Computed values

Within r²SCAN on HSE06 geometries, the Ge_Si-Al_Si associate in 4H-silicon carbide (4H polytype, charge 0, spin 1/2, on the hexagonal site of Si and the hexagonal site of Si, about C1 symmetry, nucleus: Si with 4 C at 1.88 to 1.89 Å, 7.88 Å from the atom with the most spin) (remark: probably depends on the cell's size; rough, as it's sensitive to the k-mesh; the isotropic part lacks core polarization) is found to have an isotropic ²⁹Si hyperfine coupling a of 10.2 MHz and an axial ²⁹Si hyperfine coupling b (A∥ = a + 2b) of -1.73 MHz.

Within PBEsol on HSE06 geometries, a Be_Si center in diamond cubic silicon (No. 227) (charge -1, spin 1/2, about Cs symmetry, nucleus: Si with 4 Si at 2.36 to 2.38 Å, 5.78 Å from the atom with the most spin, mean of 2 alike) (remark: probably depends on the cell's size; the isotropic part lacks core polarization) is found to have an isotropic ²⁹Si hyperfine coupling a of -8.35 MHz and an axial ²⁹Si hyperfine coupling b (A∥ = a + 2b) of -3.78 MHz.